Within LAK, H₆InO₆Y [P6̄] is found to have a conduction-band effective mass of 0.40 mₑ.
μ-Co₆Nb₇ (-1% axial strain in the [0001] direction) was studied in GGA-PBEsol, where its DOS within ~0.4 eV of EF equals 1.045 states/eV per atom, its ΔE vs. the undeformed cell equals 1.314 meV per atom and its longitudinal stress in uniaxial tension (+) or compression (−) equals -3.019 GPa.